First-principles data

We ran DFT (PBEsol) on a (100) slab of CGe2Si2Sn (Imm2, No. 44) (film thickness 3.6 Å) and found that its EA is 4.01 eV.
When a S-on-N substitution (S_N) in MoN2W (P63/mmc, No. 194) (1-in-16 replacement) is calculated with DFT (r2SCAN), the substitutional energy is 2.23 eV.
When Ge2HfO8Zr (I-4, No. 82) is calculated with MACE-MPA-0+D3(BJ) (machine-learned potential), the ΔH_f is -2.82 eV atom⁻¹.
When a (010) slab of CoGe2Ni (Pmn21, No. 31) (film thickness 5.3 Å) is calculated with DFT (PBE), the calculated electronic band gap is 0.00 eV.
When a (100) slab of GdP2Pd2 (I4/mmm, No. 139) (film thickness 4.1 Å) is calculated with DFT (r2SCAN), the max. atomic spin moment m_s is 7.037 Bohr magnetons.
We ran DFT (PBEsol) on a neutral Al vacancy (V_Al) (site 1 of 3) in Al6NP5 (P31m, No. 157) (36-atom supercell) (remark: doubtful: the moment doesn't fit the electron count, so bands are partly filled on this k-mesh) and found that its net spin magnetisation per cell is 0.723 Bohr magnetons and its max. atomic spin moment m_s is 0.087 Bohr magnetons.
We ran PET-OMat-S (machine-learned potential) on Al3Co (Pm-3m, No. 221) and found that its bulk modulus B is 132 GPa.
We ran DFT (PBEsol) on Pb3STe2 (I4/mmm, No. 139) (remark: without LO-TO splitting) and found that its highest-frequency Γ mode without LO–TO splitting is 174 cm⁻¹.